When MoO2Br2* → MoO2Br* + Br* on Mo(110) precovered with 10.7 O/nm² (1.12 nm² cell) is calculated with harmonic transition-state theory on optB88-vdW//rev-vdW-DF2 (remark: the same calculation in rev-vdW-DF2 missed its lab check on clean surfaces' barriers; the layer rearranges into a higher form than its reference, and a lower one may exist; it may split as it lands; the layer has a lower arrangement that the search missed; the barrier may be too high, as the path starts above the reactants' lowest state), the base-10 logarithm of the forward reaction rate constant in s⁻¹ at 200 °C is 6.3, the base-10 logarithm of the forward reaction rate constant in s⁻¹ at 300 °C is 7.5 and the base-10 logarithm of the forward reaction rate constant in s⁻¹ at 400 °C is 8.3.